Computed values

Formula & Symmetry & Functional & Calculated largest spacing between adjacent energy levels near the Fermi level [eV] & Calculated HOMO-LUMO energy gap ΔE$_{HL}$ [eV] \\
\hline
Ca2MgO3 & P-3m1 & r²SCAN+SOC & 4.582 & 4.582 \\